Calculated properties

- SiSe2 (P3221): PBEsol min. optical phonon freq. at Γ (imag. as negative) 32.33 cm⁻¹, average high-frequency dielectric constant 8.358, directionally averaged long-wavelength refractive index 2.891, birefringence (n_e − n_o) 0.322
- Sr3Sc2O5S (P4/mmm), +1.5% equibiaxial strain in (001): PET-MAD-S 1.6 (machine-learned potential) strain energy 5.133 meV per atom, mean biaxial stress (tension positive) 3.364 GPa
- Hf4O (hafnium oxide) (Pm-3m): PBEsol min. optical phonon freq. at Γ (imag. as negative) 117.0 cm⁻¹, electron-phonon mass enhancement parameter λ 0.390, 300 K electron mean free path 5.878 nm
- Rb2SeBr4 (I4/mmm): HSE06 computed direct band gap 3.041 eV
- ordered Cd0.5Zn0.5In2O4 (R3m), -0.8% equibiaxial strain in (0001): PBEsol (remark: without LO-TO splitting) top zone-centre optical mode 621 cm⁻¹
- Ba3SnO (barium tin oxide) (Imma): MACE-MPA-0 (machine-learned potential) formation energy per atom -1.45 eV/atom
- Zr3CoNi2Si3 (zirconium cobalt nickel silicide) (P-62m): PET-OMat-S (machine-learned potential) cell volume per atom 14.8 Å^3/atom
- intermetallic CaAg2In (Fm-3m), under 3 GPa: HSE06 (remark: without LO-TO splitting) top zone-centre optical mode 210 cm⁻¹
- Ga2AlSb3 (I-4m2): CHGNet 0.3.0 (machine-learned potential) cell volume per atom 29.8 Å^3/atom
- CSe2 (Cmce), under 3 GPa: PET-OMAD-S+D3(BJ) (machine-learned potential) (remark: doubtful: it relaxed to a cell whose proportions differ from the given one's by over 8%) cell volume per atom 20.6 Å^3/atom
- Na2ZnSnTe4 (sodium zinc tin telluride) (I-4): HSE06 cell volume per atom 36.3 Å^3/atom
- CsScS2 (cesium scandium sulfide) (R-3m): r2SCAN (remark: without LO-TO splitting) top zone-centre optical mode 324 cm⁻¹
- ordered Cs0.5K0.5SbS0.5TeSe0.5 (P1): PBEsol cell volume per atom 37.6 Å^3/atom
- intermetallic MgZr3 (I4/mmm), +1.5% equibiaxial strain in (001): BEEF-vdW cell volume per atom 22.9 Å^3/atom
- CuAuZnGeTe4 (I-4): PBEsol formation energy per atom -0.10 eV/atom
- intermetallic CrMn2Ga (Fm-3m), -1.2% equibiaxial strain in (001): r2SCAN+SOC (remark: doubtful: the run may have ended in a false, metastable or unconverged electronic or spin state) net magnetization 2.89 μ_B/atom